DFT results

* rhombohedral HfZr2Sb2N2 in R-3m: DFT (r2SCAN) net magnetic moment 0.00 μB per atom
* Na4Ag4GaAl7O16 in P3m1: hybrid DFT (HSE06) net magnetic moment 0.00 μB per atom
* orthorhombic Ge2BrF3 in P212121: r2SCAN+rVV10 net magnetic moment 0.00 μB per atom
* hexagonal ScCo3Al6Si2 in P6/mmm: DFT (r2SCAN) net magnetic moment 0.01 μB per atom
* Nb2In2C in P-3m1: DFT (r2SCAN) net magnetic moment 0.00 μB per atom
* monoclinic Be8Se9 in C2/c: r2SCAN+rVV10 net magnetic moment 0.00 μB per atom
* rhombohedral V9N4 in R-3m: DFT (r2SCAN) net magnetic moment 0.00 μB per atom
* tetragonal NaMoNi4Cu2 in I-4m2: DFT (r2SCAN) net magnetic moment 0.00 μB per atom